Computed values

Q: What does ωB97M-V//PBE0-D3(BJ) give for the gas-phase reaction [GaMe2(OAc)]2 → 2 GaMe2(OAc) (remark: not checked against measurements)?
A: The ΔGr at 298 K and 1 bar is 26 kJ mol⁻¹, the ΔGr at 500 K and 1 bar is -12 kJ mol⁻¹ and the ΔGr at 700 K and 1 bar is -50 kJ mol⁻¹.

Task: estimate the ωB97M-V//PBE0-D3(BJ) result for the gas-phase reaction TaCl5(AsH3) → TaCl5 + AsH3 (remark: not checked against measurements).
Answer: ΔGr at 298 K and 1 bar 2 kJ mol⁻¹, ΔGr at 500 K and 1 bar -28 kJ mol⁻¹ and ΔGr at 700 K and 1 bar -58 kJ mol⁻¹

Task: estimate the ωB97M-V//PBE0-D3(BJ) result for the gas-phase reaction Mn(Me-amd)2 + H2O → Mn(OH)(Me-amd) + HMe-amd (Me-amd: N,N'-dimethylacetamidinato) (remark: not checked against measurements).
Answer: ΔGr at 298 K and 1 bar 27 kJ mol⁻¹, ΔGr at 500 K and 1 bar 16 kJ mol⁻¹ and ΔGr at 700 K and 1 bar 3 kJ mol⁻¹